formula, space group, case, method, remark, result, measured
Hg1 Mg1 Se2, "P3m1, trigonal", "P3m1 ordering, 38% unlike pairs", MS2, doubtful: it includes the strain energy of another functional's geometry, energy relative to the P63mc order -2.739 meV/atom, -
Al1 Fe1 O6 Y2, "Fm-3m, cubic", -, PBE+U, -, calculated band gap 1.9 eV, -
Hf2GeSiS2, P-4m2, -, PET-OMat-S (machine-learned potential), -, bulk modulus 129 GPa, -
delafossite ScCuO2, "R-3m, rhombohedral", at 6 GPa, GGA-PBEsol, -, lowest optical phonon at the zone centre (negative if imaginary) 127.5 cm⁻¹; mean electronic relative permittivity 6.185; long-wavelength refractive index (mean over directions) 2.487; birefringence (extraordinary less ordinary index) -0.173, -
Al10 Mo1 W1, "P312, trigonal", biaxially strained by +1% in the (0001) plane, EAM (force field), -, "energy relative to the unstrained cell 1.274 meV/atom; mean in-plane stress, positive in tension 1.121 GPa", -
TaNb2CN2, Imm2, -1.5% biaxial strain in the (001) plane, GGA-PBEsol, -, "density of states within about 0.2 eV of the Fermi level 0.335 states/eV per atom; energy relative to the unstrained cell 9.295 meV/atom; mean in-plane stress, positive in tension -9.210 GPa", -
Ni3 Si1, "Pm-3m, cubic", -, GGA-PBE, doubtful: it includes the strain energy of another functional's geometry, formation energy -0.4 eV per atom, "formation enthalpy = -149 kJ/mol, or -0.386 eV/atom (298 K)"
Hg4 P1, "R-3m, rhombohedral", -, GGA-PBEsol, -, formation energy 0.3 eV per atom, -
Ge1 O6 Si1 Ti1, "P2, monoclinic", biaxially strained by -2% in the (001) plane, rigid-ion Morse (force field), -, volume 16 Å³ per atom, -
As1 Se3 Tl3, "R3m, rhombohedral", biaxially strained by +2% in the (10-10) plane, WC, -, electron effective mass 0.36 electron masses, -
HfCoSi, F-43m, -, GGA-PBEsol, without LO-TO splitting, highest zone-center phonon 271 cm⁻¹, -
O5 Ta2, "Cmmm, orthorhombic", "under biaxial strain of +2% in the (100) plane, other dimensions fixed", PET-MAD-S 1.6 (machine-learned potential), -, "energy relative to the unstrained cell 18.37 meV/atom; mean in-plane stress, positive in tension 10.20 GPa", -